First-principles data

| Crystal | Symmetry | Method | Remark | Alloy formation enthalpy from the Cm parent compounds HfZr2S2Se4 and HfZr2S2Te4 [meV atom⁻¹] |
|---|---|---|---|---|
| HfZr2S2Te3Se | Cm | TM | doubtful: it includes the strain energy of another functional's geometry | 4.951 |